Relaxed structures from a DFT study of these cases:
- MoO2Cl2 adsorbed on a full inhibitor layer of trimethoxy(propyl)silane (bound by Si(nPr)(OMe)3 → SiC6H15O3* + ½ H2; 1.4 per nm²) on bare Co(0001)
- the reaction MoO2Cl2 → MoO2Cl* + Cl* at a full inhibitor layer of trimethoxy(propyl)silane (bound by Si(nPr)(OMe)3 → SiC6H15O3* + ½ H2; 1.4 per nm²) on bare Co(0001)
- the reaction MoO2Cl2 → MoOCl2* + O* at a full inhibitor layer of trimethoxy(propyl)silane (bound by Si(nPr)(OMe)3 → SiC6H15O3* + ½ H2; 1.4 per nm²) on bare Co(0001)
- the reaction Co-[C3H9O3Si]* + MoO2Cl2 → Co-MoOCl2(O[C3H9O3Si])* at a full inhibitor layer of trimethoxy(propyl)silane (bound by Si(nPr)(OMe)3 → SiC6H15O3* + ½ H2; 1.4 per nm²) on bare Co(0001)
- MoO2Cl2 adsorbed on a full inhibitor layer of trimethoxy(propyl)silane (bound by Si(nPr)(OMe)3 → SiC6H15O3* + ½ H2; 1.4 per nm²), less one molecule per cell, on bare Co(0001)
- the reaction MoO2Cl2 → MoOCl2* + O* at a full inhibitor layer of trimethoxy(propyl)silane (bound by Si(nPr)(OMe)3 → SiC6H15O3* + ½ H2; 1.4 per nm²), less one molecule per cell, on bare Co(0001)
- the reaction MoO2Cl2 → MoO2Cl* + Cl* at a full inhibitor layer of trimethoxy(propyl)silane (bound by Si(nPr)(OMe)3 → SiC6H15O3* + ½ H2; 1.4 per nm²), less one molecule per cell, on bare Co(0001)
- the reaction [C3H9O3Si]* + MoO2Cl2 → Cl* + [C3H9O3Si]MoO2Cl* at a full inhibitor layer of trimethoxy(propyl)silane (bound by Si(nPr)(OMe)3 → SiC6H15O3* + ½ H2; 1.4 per nm²), less one molecule per cell, on bare Co(0001)

They can include metastable forms and reference structures, such as a clean host or a free molecule. Learned potentials proposed many of the starting structures, and made any amorphous part.

A slab (C6Cl2Co112H15MoO5Si, net moment 200.1 μB), relaxed in r2SCAN+rVV10 with the first 56 atoms held:
142
Lattice="13.0347 0 0 -6.5174 11.2884 0 0 0 25" pbc="T T F"
Co 3.724 0.537 6
Co 10.242 0.537 6
Co -0.466 1.344 6
Co 6.052 1.344 6
Co 1.862 2.15 6
Co 8.38 2.15 6
Co 4.19 2.957 6
Co 10.707 2.957 6
Co 0 3.763 6
Co 6.517 3.763 6
Co 2.328 4.569 6
Co 8.845 4.569 6
Co -1.862 5.375 6
Co 4.655 5.375 6
Co 0.465 6.182 6
Co 6.983 6.182 6
Co -3.724 6.988 6
Co 2.793 6.988 6
Co -1.397 7.794 6
Co 5.121 7.794 6
Co 0.931 8.601 6
Co 7.448 8.601 6
Co -3.259 9.407 6
Co 3.259 9.407 6
Co -0.931 10.213 6
Co 5.586 10.213 6
Co -5.121 11.02 6
Co 1.397 11.02 6
Co 5.121 0.269 8.001
Co 11.638 0.269 8.001
Co 0.931 1.075 8.001
Co 7.448 1.075 8.001
Co 3.259 1.881 8.001
Co 9.776 1.881 8.001
Co -0.931 2.688 8.001
Co 5.586 2.688 8.001
Co 1.397 3.494 8.001
Co 7.914 3.494 8.001
Co 3.724 4.3 8.001
Co 10.242 4.3 8.001
Co -0.465 5.107 8.001
Co 6.052 5.107 8.001
Co 1.862 5.913 8.001
Co 8.38 5.913 8.001
Co -2.328 6.719 8.001
Co 4.19 6.719 8.001
Co 0 7.526 8.001
Co 6.517 7.526 8.001
Co -4.19 8.332 8.001
Co 2.328 8.332 8.001
Co -1.862 9.138 8.001
Co 4.655 9.138 8.001
Co 0.466 9.945 8.001
Co 6.983 9.945 8.001
Co -3.724 10.751 8.001
Co 2.793 10.751 8.001
Co 10.245 0.551 10.043
Co -0.469 1.352 10.037
Co 8.382 2.159 10.044
Co 4.195 2.97 10.037
Co 10.704 2.971 10.044
Co 6.521 3.76 10.029
Co -1.854 5.383 10.031
Co -1.372 7.783 10.007
Co -0.929 10.237 10.04
Co 5.597 10.222 10.028
Co -5.109 11.038 10.037
Co 1.403 11.026 10.046
Co 3.748 0.514 10.092
Co 6.046 1.331 10.08
Co 1.87 2.178 10.057
Co 0.014 3.768 10.063
Co 2.318 4.586 10.095
Co 8.843 4.594 10.064
Co 4.651 5.392 10.055
Co 0.495 6.19 10.078
Co 7.004 6.194 10.086
Co -3.721 7.002 10.123
Co 2.798 6.991 10.141
Co 5.13 7.783 10.065
Co 0.946 8.604 10.066
Co 7.461 8.6 10.098
Co -3.289 9.404 10.067
Co 3.26 9.4 10.051
Co 0.909 1.083 11.926
Co 3.271 1.863 11.933
Co 5.598 2.691 11.948
Co -0.481 5.106 11.95
Co 6.055 5.07 11.925
Co -1.844 9.119 11.9
Co 4.669 9.167 11.937
Co 6.958 9.963 11.943
Co 2.799 10.797 11.944
Co 11.625 0.284 11.96
Co 7.48 1.087 11.968
Co 9.776 1.902 11.978
Co -0.958 2.689 11.951
Co 7.922 3.492 11.969
Co 3.728 4.28 11.983
Co 10.246 4.306 11.971
Co -2.277 6.724 11.963
Co 0 7.529 11.978
Co 2.317 8.416 12.04
Co 0.451 9.958 11.965
Co -3.786 10.753 12.037
Co 1.376 3.46 12.105
Co 8.42 5.868 12.138
Co 4.247 6.741 12.066
Co 6.544 7.536 12.079
Co 5.155 0.272 12.157
Co 1.813 5.937 12.225
Co -4.09 8.359 12.267
O 7.89 7.215 13.314
C 2.334 4.572 13.474
H 0.812 3.012 13.788
H 3.403 4.467 13.835
O 2.078 8.488 14.129
Mo -2.132 9.783 14.124
Si 2.445 6.837 14.171
O 4.125 6.842 14.197
C 1.463 3.752 14.397
Cl 5.304 0.657 14.543
Cl -4.362 10.559 14.483
H 2.217 10.411 14.822
H 2.98 2.307 14.934
H 0.694 4.373 14.857
H 3.743 9.49 14.888
H 5.174 5.226 14.983
H 5.997 6.801 15.027
C 2.661 9.437 15.035
O -1.438 8.579 15.073
C 5.038 6.298 15.158
C 2.225 2.929 15.42
H -0.041 6.392 15.473
O 2.044 6.388 15.698
H 1.558 2.271 15.979
H 2.727 3.599 16.123
H 2.438 9.142 16.062
H 4.648 6.461 16.162
C 0.732 6.572 16.227
H 0.601 7.594 16.588
H 0.602 5.873 17.054

A slab (C6Cl2Co112H15MoO5Si, net moment 199.6 μB), relaxed in r2SCAN+rVV10 with the first 56 atoms held:
142
Lattice="13.0347 0 0 -6.5174 11.2884 0 0 0 25" pbc="T T F"
Co 3.724 0.537 6
Co 10.242 0.537 6
Co -0.466 1.344 6
Co 6.052 1.344 6
Co 1.862 2.15 6
Co 8.38 2.15 6
Co 4.19 2.957 6
Co 10.707 2.957 6
Co 0 3.763 6
Co 6.517 3.763 6
Co 2.328 4.569 6
Co 8.845 4.569 6
Co -1.862 5.375 6
Co 4.655 5.375 6
Co 0.465 6.182 6
Co 6.983 6.182 6
Co -3.724 6.988 6
Co 2.793 6.988 6
Co -1.397 7.794 6
Co 5.121 7.794 6
Co 0.931 8.601 6
Co 7.448 8.601 6
Co -3.259 9.407 6
Co 3.259 9.407 6
Co -0.931 10.213 6
Co 5.586 10.213 6
Co -5.121 11.02 6
Co 1.397 11.02 6
Co 5.121 0.269 8.001
Co 11.638 0.269 8.001
Co 0.931 1.075 8.001
Co 7.448 1.075 8.001
Co 3.259 1.881 8.001
Co 9.776 1.881 8.001
Co -0.931 2.688 8.001
Co 5.586 2.688 8.001
Co 1.397 3.494 8.001
Co 7.914 3.494 8.001
Co 3.724 4.3 8.001
Co 10.242 4.3 8.001
Co -0.465 5.107 8.001
Co 6.052 5.107 8.001
Co 1.862 5.913 8.001
Co 8.38 5.913 8.001
Co -2.328 6.719 8.001
Co 4.19 6.719 8.001
Co 0 7.526 8.001
Co 6.517 7.526 8.001
Co -4.19 8.332 8.001
Co 2.328 8.332 8.001
Co -1.862 9.138 8.001
Co 4.655 9.138 8.001
Co 0.466 9.945 8.001
Co 6.983 9.945 8.001
Co -3.724 10.751 8.001
Co 2.793 10.751 8.001
Co 10.246 0.559 10.041
Co -0.449 1.349 10.043
Co 6.05 1.349 10.05
Co 10.711 2.97 10.045
Co 6.521 3.767 10.039
Co -1.847 5.378 10.036
Co -3.717 6.963 10.04
Co -1.387 7.802 10.041
Co -3.247 9.421 10.038
Co 3.258 9.412 10.045
Co 5.597 10.227 10.044
Co 1.396 11.035 10.046
Co 3.722 0.528 10.082
Co 1.871 2.176 10.069
Co 8.382 2.165 10.052
Co 4.19 2.965 10.056
Co 0.018 3.769 10.069
Co 2.322 4.586 10.097
Co 8.846 4.584 10.072
Co 4.651 5.394 10.066
Co 0.491 6.189 10.069
Co 7.002 6.188 10.094
Co 2.797 6.992 10.138
Co 5.121 7.779 10.067
Co 0.946 8.605 10.059
Co 7.425 8.621 10.061
Co -0.927 10.215 10.052
Co -5.091 11 10.103
Co 0.928 1.071 11.95
Co 6.055 5.063 11.948
Co -2.277 6.706 11.946
Co -4.14 8.329 11.902
Co 4.662 9.155 11.923
Co 2.797 10.811 11.941
Co 5.162 0.269 11.974
Co 11.618 0.31 11.957
Co 7.46 1.092 11.976
Co 3.282 1.841 11.969
Co 9.763 1.92 11.98
Co -0.949 2.697 11.952
Co 5.601 2.683 11.968
Co 7.921 3.514 11.986
Co 3.733 4.275 11.998
Co 10.231 4.31 11.979
Co -0.484 5.108 11.96
Co 0.003 7.528 11.965
Co 6.548 7.499 12.043
Co 2.314 8.425 12.019
Co -1.857 9.133 12.002
Co 0.448 9.971 11.958
Co 6.909 9.982 12.04
Co 1.387 3.468 12.1
Co 8.401 5.92 12.14
Co 4.245 6.742 12.082
Co 1.806 5.945 12.208
Co -3.701 10.73 12.188
O 8.007 7.46 13.423
C 2.309 4.605 13.479
H 3.384 4.517 13.827
H 0.992 2.923 13.929
Si 2.367 6.899 14.143
O 2.028 8.559 14.086
O 4.041 6.884 14.236
Mo -4.233 9.111 14.162
Cl 2.734 0.259 14.37
C 1.459 3.819 14.46
Cl 6.481 9.809 14.49
H 2.23 10.488 14.748
H 0.588 4.402 14.762
H 3.703 9.492 14.91
C 2.615 9.498 15.001
H 5.005 5.275 15.138
H 5.89 6.819 15.103
O -2.933 8.611 15.11
C 4.911 6.361 15.243
H -0.211 6.555 15.217
H 3.136 2.783 15.357
O 1.842 6.497 15.648
C 2.224 3.296 15.667
C 0.492 6.742 16.038
H 2.326 9.236 16.02
H 1.624 2.594 16.246
H 4.517 6.602 16.231
H 2.496 4.14 16.303
H 0.363 7.779 16.359
H 0.254 6.077 16.869

A slab (C6Co112H15O3Si, net moment 199.3 μB), relaxed in r2SCAN+rVV10 with the first 56 atoms held:
137
Lattice="13.0347 0 0 -6.5174 11.2884 0 0 0 25" pbc="T T F"
Co 3.724 0.537 6
Co 10.242 0.537 6
Co -0.466 1.344 6
Co 6.052 1.344 6
Co 1.862 2.15 6
Co 8.38 2.15 6
Co 4.19 2.957 6
Co 10.707 2.957 6
Co 0 3.763 6
Co 6.517 3.763 6
Co 2.328 4.569 6
Co 8.845 4.569 6
Co -1.862 5.375 6
Co 4.655 5.375 6
Co 0.465 6.182 6
Co 6.983 6.182 6
Co -3.724 6.988 6
Co 2.793 6.988 6
Co -1.397 7.794 6
Co 5.121 7.794 6
Co 0.931 8.601 6
Co 7.448 8.601 6
Co -3.259 9.407 6
Co 3.259 9.407 6
Co -0.931 10.213 6
Co 5.586 10.213 6
Co -5.121 11.02 6
Co 1.397 11.02 6
Co 5.121 0.269 8.001
Co 11.638 0.269 8.001
Co 0.931 1.075 8.001
Co 7.448 1.075 8.001
Co 3.259 1.881 8.001
Co 9.776 1.881 8.001
Co -0.931 2.688 8.001
Co 5.586 2.688 8.001
Co 1.397 3.494 8.001
Co 7.914 3.494 8.001
Co 3.724 4.3 8.001
Co 10.242 4.3 8.001
Co -0.465 5.107 8.001
Co 6.052 5.107 8.001
Co 1.862 5.913 8.001
Co 8.38 5.913 8.001
Co -2.328 6.719 8.001
Co 4.19 6.719 8.001
Co 0 7.526 8.001
Co 6.517 7.526 8.001
Co -4.19 8.332 8.001
Co 2.328 8.332 8.001
Co -1.862 9.138 8.001
Co 4.655 9.138 8.001
Co 0.466 9.945 8.001
Co 6.983 9.945 8.001
Co -3.724 10.751 8.001
Co 2.793 10.751 8.001
Co -0.454 1.353 10.049
Co 0.005 3.776 10.044
Co 3.732 0.543 10.062
Co 10.246 0.546 10.052
Co 6.058 1.345 10.061
Co 1.874 2.161 10.062
Co 8.382 2.155 10.06
Co 4.194 2.964 10.055
Co 10.71 2.966 10.056
Co 6.521 3.765 10.057
Co 2.326 4.577 10.076
Co 8.849 4.576 10.062
Co -1.858 5.384 10.059
Co 4.651 5.391 10.085
Co 0.482 6.182 10.06
Co 6.989 6.189 10.053
Co -3.717 6.995 10.064
Co 2.82 6.983 10.096
Co -1.389 7.797 10.061
Co 5.112 7.808 10.107
Co 0.937 8.602 10.051
Co 7.46 8.61 10.053
Co -3.248 9.414 10.064
Co 3.279 9.406 10.081
Co -0.922 10.214 10.063
Co 5.586 10.211 10.08
Co -5.112 11.027 10.055
Co 1.402 11.02 10.059
Co 5.131 0.266 11.987
Co 11.645 0.309 11.959
Co 0.933 1.084 11.981
Co 7.45 1.078 11.986
Co 3.254 1.856 11.978
Co 9.773 1.887 11.98
Co -0.928 2.703 11.968
Co 5.59 2.684 11.977
Co 1.38 3.471 12.032
Co 7.924 3.491 11.987
Co 3.735 4.271 12.008
Co 10.242 4.298 11.988
Co -0.483 5.112 11.964
Co 6.078 5.094 11.967
Co 8.395 5.911 11.986
Co -2.322 6.727 11.991
Co 0.009 7.53 11.98
Co 6.56 7.53 11.966
Co -4.17 8.336 11.987
Co 2.304 8.331 12.007
Co -1.854 9.141 11.989
Co 0.474 9.938 11.991
Co 7.009 9.956 11.972
Co -3.716 10.75 11.989
Co 2.773 10.768 11.976
Co 1.839 5.929 12.088
Co 4.228 6.713 12.078
Co 4.68 9.204 12.094
C 2.26 4.516 13.403
H 3.381 4.398 13.694
Si 3.229 8.19 14.043
O 4.096 6.752 14.216
O 4.518 9.262 14.285
H 0.534 4.708 14.668
H 3.519 11.061 14.675
C 1.61 4.539 14.772
H 5.293 11.082 14.812
H 6.012 7.213 14.899
H 5.5 5.51 15.03
H 0.422 7.595 14.955
H 0.53 9.365 15.017
C 4.396 10.49 15.005
H 1.406 2.401 15.051
C 5.176 6.548 15.132
H 2.019 5.394 15.329
O 2.314 8.363 15.39
C 0.898 8.438 15.468
H 2.936 3.051 15.644
C 1.865 3.252 15.559
H 4.306 10.276 16.071
H 4.83 6.732 16.151
H 0.624 8.417 16.523
H 1.449 3.329 16.565

A slab (C6Cl2Co112H15MoO5Si, net moment 199.5 μB), relaxed in r2SCAN+rVV10 with the first 56 atoms held:
142
Lattice="13.0347 0 0 -6.5174 11.2884 0 0 0 25" pbc="T T F"
Co 3.724 0.537 6
Co 10.242 0.537 6
Co -0.466 1.344 6
Co 6.052 1.344 6
Co 1.862 2.15 6
Co 8.38 2.15 6
Co 4.19 2.957 6
Co 10.707 2.957 6
Co 0 3.763 6
Co 6.517 3.763 6
Co 2.328 4.569 6
Co 8.845 4.569 6
Co -1.862 5.375 6
Co 4.655 5.375 6
Co 0.465 6.182 6
Co 6.983 6.182 6
Co -3.724 6.988 6
Co 2.793 6.988 6
Co -1.397 7.794 6
Co 5.121 7.794 6
Co 0.931 8.601 6
Co 7.448 8.601 6
Co -3.259 9.407 6
Co 3.259 9.407 6
Co -0.931 10.213 6
Co 5.586 10.213 6
Co -5.121 11.02 6
Co 1.397 11.02 6
Co 5.121 0.269 8.001
Co 11.638 0.269 8.001
Co 0.931 1.075 8.001
Co 7.448 1.075 8.001
Co 3.259 1.881 8.001
Co 9.776 1.881 8.001
Co -0.931 2.688 8.001
Co 5.586 2.688 8.001
Co 1.397 3.494 8.001
Co 7.914 3.494 8.001
Co 3.724 4.3 8.001
Co 10.242 4.3 8.001
Co -0.465 5.107 8.001
Co 6.052 5.107 8.001
Co 1.862 5.913 8.001
Co 8.38 5.913 8.001
Co -2.328 6.719 8.001
Co 4.19 6.719 8.001
Co 0 7.526 8.001
Co 6.517 7.526 8.001
Co -4.19 8.332 8.001
Co 2.328 8.332 8.001
Co -1.862 9.138 8.001
Co 4.655 9.138 8.001
Co 0.466 9.945 8.001
Co 6.983 9.945 8.001
Co -3.724 10.751 8.001
Co 2.793 10.751 8.001
Co 6.078 1.352 10.05
Co 4.196 2.972 10.04
Co 0.005 3.772 10.032
Co 6.525 3.775 10.045
Co 8.852 4.578 10.046
Co -1.859 5.384 10.05
Co 0.477 6.175 10.041
Co -1.388 7.797 10.041
Co 0.944 8.6 10.042
Co 7.465 8.56 10.006
Co -0.921 10.215 10.041
Co 5.563 10.208 10.044
Co -5.084 11.06 10.033
Co 3.743 0.543 10.053
Co 10.246 0.545 10.104
Co -0.442 1.335 10.068
Co 1.868 2.158 10.077
Co 8.39 2.153 10.098
Co 10.706 2.951 10.051
Co 2.329 4.574 10.064
Co 4.646 5.4 10.091
Co 6.984 6.199 10.07
Co -3.716 7.002 10.077
Co 2.821 6.992 10.077
Co 5.117 7.812 10.137
Co -3.274 9.414 10.091
Co 3.265 9.431 10.055
Co 1.411 11.03 10.102
Co 7.029 9.948 11.804
Co 3.287 1.888 11.949
Co 5.163 0.271 11.952
Co 11.703 0.272 12.041
Co -0.927 2.682 11.952
Co 5.599 2.695 11.954
Co 1.36 3.48 12.025
Co 7.909 3.537 11.972
Co 3.719 4.279 12.012
Co 10.257 4.303 11.969
Co -0.49 5.105 11.952
Co 6.068 5.116 11.96
Co 1.841 5.925 12.035
Co 8.402 5.901 11.971
Co -2.317 6.741 11.982
Co 0.01 7.512 11.952
Co 2.321 8.33 11.961
Co -1.853 9.135 11.965
Co 0.455 9.91 11.96
Co 0.957 1.095 12.101
Co 7.445 1.09 12.07
Co 9.808 1.897 12.065
Co 4.199 6.705 12.103
Co 6.527 7.549 12.072
Co -4.15 8.338 12.111
Co 4.575 9.179 12.146
Co -3.645 10.786 12.055
Co 2.792 10.771 12.088
C 2.206 4.56 13.395
O 7.406 8.782 13.351
H 3.294 4.303 13.706
Cl 8.819 0.894 13.932
Cl 1.925 0.186 14.097
Si 3.884 8.333 14.147
Mo 6.132 10.269 14.051
O 4.179 6.671 14.254
H 0.909 9.557 14.511
H 0.51 5.109 14.596
C 1.535 4.754 14.743
H 0.839 7.785 14.674
H 5.223 4.988 14.767
H 6.144 6.5 14.946
O 12.161 0.248 15.076
H 0.884 2.721 15.132
C 5.163 6.034 15.073
C 1.25 8.702 15.11
O 2.657 8.664 15.179
O 5.137 8.854 15.229
H 2.077 5.548 15.276
C 1.518 3.482 15.591
H 2.523 3.063 15.694
H 4.86 6.088 16.122
H 0.871 8.819 16.127
H 1.131 3.696 16.589
C 5.006 9.085 16.648
H 4.473 10.019 16.814
H 4.458 8.253 17.087
H 6.011 9.144 17.064
